Simulation summary

According to WC, MgZrPd2 [No. 123] has a heat of formation of -0.67 eV/atom.
According to PBEsol+D3(BJ), SnTe2 [No. 164] (remark: doubtful: it includes the strain energy of another functional's geometry) has a heat of formation of -0.14 eV/atom.
At the r2SCAN level, Ti4Pd3Pt [No. 42] shows a heat of formation of -0.68 eV/atom.
At the HSE06 level, AgNiCuAl [Pmmm] (remark: doubtful: it includes the strain energy of another functional's geometry) shows a heat of formation of -0.15 eV/atom.
At the BEEF-vdW level, SnPd2Te3Se3 [No. 156] (remark: doubtful: it includes the strain energy of another functional's geometry) shows a heat of formation of -0.21 eV/atom.
According to LDA, Pd5In2 [Cccm] (remark: doubtful: it includes the strain energy of another functional's geometry) has a heat of formation of -0.43 eV/atom.
At the r²SCAN+D3(BJ) level, LaBiH2I4 [No. 12] shows a heat of formation of -0.99 eV/atom.
According to r2SCAN, Ag2Cr2SnS6 [No. 15] has a heat of formation of -0.65 eV/atom.